Computed values

HSE06+D3 predicts that rhombohedral aluminum monosulfide (AlS) in R3m (temperature: 300) has a lattice contribution to the thermal conductivity at room temperature, maximum over all directions (Boltzmann transport, HSE06) of 56.46 W m⁻¹ K⁻¹, an isotopically pure mean κL at room temperature (HSE06, BTE) of 39.81 W m⁻¹ K⁻¹, a relative weight of the four-phonon channel in the scattering of phonons that carry heat, from HSE06-based Boltzmann transport at room temperature of 10.2 %, a phonon mean-free-path at a normalised accumulated thermal conductivity of 0.5 at room temperature (Peierls–Boltzmann equation, HSE06) of 104.6 nm, an a-axis lattice thermal conductivity at room temperature (BTE, HSE06) of 56.46 W m⁻¹ K⁻¹ and a lattice thermal conductivity along the b axis at room temperature from the Boltzmann transport equation with HSE06 of 56.46 W m⁻¹ K⁻¹. HSE06 hybrid DFT gives tetragonal ordered Mg₀.₅Hg₀.₅Te in I-42d (temperature: 300) a lattice contribution to the thermal conductivity at room temperature, maximum over all directions (Boltzmann transport, HSE06) of 1.20 W m⁻¹ K⁻¹, an isotopically pure mean κL at room temperature (HSE06, BTE) of 1.18 W m⁻¹ K⁻¹, a relative weight of the four-phonon channel in the scattering of phonons that carry heat, from HSE06-based Boltzmann transport at room temperature of 25.6 %, a phonon mean-free-path at a normalised accumulated thermal conductivity of 0.5 at room temperature (Peierls–Boltzmann equation, HSE06) of 91.1 nm, an a-axis lattice thermal conductivity at room temperature (BTE, HSE06) of 1.15 W m⁻¹ K⁻¹ and a lattice thermal conductivity along the b axis at room temperature from the Boltzmann transport equation with HSE06 of 1.15 W m⁻¹ K⁻¹. HSE06 hybrid DFT predicts that CuHg2AlS4 in I-4 (temperature: 300) has a lattice contribution to the thermal conductivity at room temperature, maximum over all directions (Boltzmann transport, HSE06) of 1.32 W m⁻¹ K⁻¹, an isotopically pure mean κL at room temperature (HSE06, BTE) of 1.31 W m⁻¹ K⁻¹, a relative weight of the four-phonon channel in the scattering of phonons that carry heat, from HSE06-based Boltzmann transport at room temperature of 29.5 %, a phonon mean-free-path at a normalised accumulated thermal conductivity of 0.5 at room temperature (Peierls–Boltzmann equation, HSE06) of 74.9 nm, an a-axis lattice thermal conductivity at room temperature (BTE, HSE06) of 1.32 W m⁻¹ K⁻¹ and a lattice thermal conductivity along the b axis at room temperature from the Boltzmann transport equation with HSE06 of 1.32 W m⁻¹ K⁻¹. HSE06 hybrid DFT predicts that orthorhombic aluminum tetraoxycarbide (Al₄CO₄) in Cmc2₁ (temperature: 300, grain: 2000) has a lattice contribution to the thermal conductivity at room temperature, maximum over all directions (Boltzmann transport, HSE06) of 60.63 W m⁻¹ K⁻¹, an isotopically pure mean κL at room temperature (HSE06, BTE) of 48.63 W m⁻¹ K⁻¹, a relative weight of the four-phonon channel in the scattering of phonons that carry heat, from HSE06-based Boltzmann transport at room temperature of 3.2 %, a phonon mean-free-path at a normalised accumulated thermal conductivity of 0.5 at room temperature (Peierls–Boltzmann equation, HSE06) of 204.4 nm, an a-axis lattice thermal conductivity at room temperature (BTE, HSE06) of 60.63 W m⁻¹ K⁻¹ and a lattice thermal conductivity along the b axis at room temperature from the Boltzmann transport equation with HSE06 of 37.91 W m⁻¹ K⁻¹. HSE06 hybrid DFT gives Zn4OTe3 in P-43m a lattice contribution to the thermal conductivity at room temperature, maximum over all directions (Boltzmann transport, HSE06) of 3.03 W m⁻¹ K⁻¹. HSE06+D3 gives orthorhombic ZrGeTe₄ in Cmc2₁ (temperature: 300) a lattice contribution to the thermal conductivity at room temperature, maximum over all directions (Boltzmann transport, HSE06) of 7.03 W m⁻¹ K⁻¹, an isotopically pure mean κL at room temperature (HSE06, BTE) of 4.07 W m⁻¹ K⁻¹, a relative weight of the four-phonon channel in the scattering of phonons that carry heat, from HSE06-based Boltzmann transport at room temperature of 4.0 %, a phonon mean-free-path at a normalised accumulated thermal conductivity of 0.5 at room temperature (Peierls–Boltzmann equation, HSE06) of 48.3 nm, an a-axis lattice thermal conductivity at room temperature (BTE, HSE06) of 7.03 W m⁻¹ K⁻¹ and a lattice thermal conductivity along the b axis at room temperature from the Boltzmann transport equation with HSE06 of 1.76 W m⁻¹ K⁻¹. HSE06+D3 predicts that Al4GeSb2Te in I-42m (temperature: 300) has a lattice contribution to the thermal conductivity at room temperature, maximum over all directions (Boltzmann transport, HSE06) of 31.32 W m⁻¹ K⁻¹, an isotopically pure mean κL at room temperature (HSE06, BTE) of 31.64 W m⁻¹ K⁻¹, a relative weight of the four-phonon channel in the scattering of phonons that carry heat, from HSE06-based Boltzmann transport at room temperature of 12.6 %, a phonon mean-free-path at a normalised accumulated thermal conductivity of 0.5 at room temperature (Peierls–Boltzmann equation, HSE06) of 460.8 nm, an a-axis lattice thermal conductivity at room temperature (BTE, HSE06) of 31.32 W m⁻¹ K⁻¹ and a lattice thermal conductivity along the b axis at room temperature from the Boltzmann transport equation with HSE06 of 31.32 W m⁻¹ K⁻¹. HSE06 hybrid DFT gives tetragonal BaZrN₂ in P4/nmm a lattice contribution to the thermal conductivity at room temperature, maximum over all directions (Boltzmann transport, HSE06) of 5.67 W m⁻¹ K⁻¹.